Mg2GeSiN4 (Pc) | PBEsol | hole mass (harmonic mean over directions) 1.641 m_e
HfNbS4, ultrathin sheet | PBE | highest zone-centre vibration of the computed cell 366.6 cm⁻¹
Cu3Sn (P63/mmc) | PBEsol (remark: doubtful) | density of states within about 0.2 eV of the Fermi level 0.289 states/eV per atom
TiTaSi2 (Immm), (010) surface plane, d_slab = 4.5 Å | PBE | work function 3.76 eV
YCo2Ge2 (I4/mmm), (100) surface, 5.9 Å film | PBE | work function 3.98 eV
AgAl (R-3m) | LDA (remark: doubtful) | mean Fermi velocity 8.485 10⁵ m/s
W2ZrMoTe8 (Pm) | PBE+D3(BJ) | density of states within about 0.4 eV of the Fermi level 0.416 states/eV per atom | energy of mixing from WMoTe4 and WZrTe4 in the Pmn21 structure 7.017 meV/atom
1T-tin disulfide, ultrathin sheet, thickness of 5 layers | PBE+D3(BJ) | electron affinity 5.22 eV [experimental value: SnS2 (P-3m1): electron affinity = 4.24 eV]